Compound	Space group	Case	Functional	Result
chalcopyrite CGSe	I-42d	neutral vacant Ga site, 32-atom cell	DFT-PBE	average outward displacement of the defect's nearest neighbors -0.118 Å; largest displacement of a host atom 0.164 Å
In5P3As2	Imm2	-	PET-OMat-S (machine-learned potential)	formation energy -0.23 eV/atom